Calculated properties

At the r2SCAN+rVV10 level, (cyclopentadienyl)trimethoxohafnium adsorbed on a full inhibitor layer of aniline (bound by aniline → C6H6N* + ½ H2; 2.0 per nm²), less one molecule per cell, on bare (110) face of tungsten (1.48 nm² cell) shows a shortest O–W distance between the molecule and the surface (O in the molecule, W in the surface) of 2.05 Å, a shortest Hf–W distance between the molecule and the surface (Hf in the molecule, W in the surface) of 2.72 Å, a height of the precursor Hf atom above the topmost heavy atom of the undisturbed layer of 0.1 Å and a Q_Bader(adsorbate) of -0.66 e.